DFT results

compound  case  theory  remark  XPS chemical shift ΔEb of the Ga 2p level relative to its mean in the defect-free film [eV]
low-density non-crystalline InGaZnO4 (mass density 4.75 g/cm³)  Ga atom (neighbours O at 1.79, 1.85, 1.86 and 1.94 Å; nearest metal Zn at 2.76 Å; 1.73 Å from the defect) at an O vacancy (charge +2; the missing O was bonded to 2 In and 1 Ga; nearest metals Ga at 1.7 Å, In at 2.5 Å, In at 2.7 Å, Zn at 3.1 Å and In at 3.4 Å)  LAK ΔSCF on r2SCAN geometries  not checked against measurements; a learned potential made the glass; without the cell's charged background, about 0.2 eV higher per unit of positive charge  0.58